{"compound": "α-cristobalite SiO2(101) with 4.9 single silanols per nm²", "system": "band of the bend of OH bonded to Si (mixed with the Si-O stretch of OH bonded to Si; motion of the slab's own bonds; the lower in wavenumber of 2 such; one mode per cell) at the reacting site after the step Y-O-H* + HfCl4 → Y-O-HfCl3* + HCl (earlier: YCp3 binds at O-H and loses Cp as CpH, then H2O replaces the grafted group's Cp with OH, releasing CpH (twice)), 1.6 nm² cell", "method": "PBEsol", "remark": "such values missed their lab check in r2SCAN+rVV10; another conformer than in r2SCAN+rVV10; one OH had gained or lost an atom beforehand, which the equation doesn't show; the product may have lower forms; less sure, as it couples to atoms that were held", "ν̃_harm [cm-1]": 843}